First-principles data

formula & symmetry & lab value & theory & result \\
\hline
monoclinic CaNiF5 & C2/c, #15 & - & DFT-r2SCAN & largest atomic magnetic moment 2.15 Bohr magnetons; saturation magnetization 0.00 T; ferromagnetic stabilization energy relative to the lowest competing magnetic order -54 meV per magnetic atom \\
monoclinic NaTc3P2 & C2/m, #12 & - & DFT-r2SCAN & bulk modulus 74 GPa \\
kagome Fe3Sn2 & - & - & DFT-r2SCAN & formation enthalpy 0.07 eV/atom \\
Co23Rh24PdAs24 & Pm & - & DFT-r2SCAN & cell volume per atom 13.0 Å^3/atom \\
triclinic Ag4Cu8PtP3S16 & P1, #1 & - & DFT-r2SCAN & density 4.83 g/cm^3; E_compound − E_competing phases 54 meV per atom; cohesive energy Ec 3.58 eV/atom \\
AgBiS & Pnma & - & DFT-HSE06 & computed min. direct gap 0.56 eV; computed band-gap energy (incl. SOC) 0.00 eV \\
orthorhombic HfCrGe2 & Pbam, #55 & - & DFT-r2SCAN & magnetic moment 0.00 μB/atom \\
rhombohedral Bi6WO12 & R-3, #148 & - & DD-r2SCANH with spin-orbit coupling & computed band gap Eg 3.20 eV \\
La4Al2O9 & P21/c & - & DFT-HSE06 & formation enthalpy -3.48 eV/atom \\
(20-1) monoclinic TaP2 surface & C2/m, #12 & - & DFT-r2SCAN & surface energy σ 1.64 J m⁻² \\
chalcopyrite AgInS2 & - & band gap = 1.9 eV (chalcopyrite, direct, at unspecified low temperature, electroreflectance) & DD-RSH-CAM & bandgap calculated with the DD-RSH-CAM functional 2.03 eV \\
FeB2 & Pnma & - & DFT-PBEsol & shear modulus 249 GPa; Young's modulus 598 GPa \\